formula, symmetry, system, theory, result
ordered Al0.375In0.625P0.25Sb0.75, Pm, -, r2SCAN, density 4.926 g/cm³; mean distance to the nearest neighbour 2.636 Å; lattice constant a 7.654 Å; lattice constant b 4.410 Å; lattice constant c 14.68 Å; β of the conventional cell 99.93 °
PtMn, P4/mmm, "Cr substituting for Pt, 1 in 16", HSE06, density of states within about 0.4 eV of the Fermi level 0.282 states/eV per atom; spin polarisation near the Fermi level 3.32 %; net spin moment of the cell 4.383 μB; largest spin moment on one atom 4.259 μB